Computed values

[DFT-r2SCAN] Ge1 Si3 [Pmn21]: lattice parameter a = 3.869 Å, length of lattice vector b = 6.392 Å, c lattice constant = 6.690 Å, ρ_calc = 3.149 g/cm3, average nearest-neighbor distance ⟨d_NN⟩ = 2.359 Å, minimum interatomic distance excluding H atoms = 2.345 Å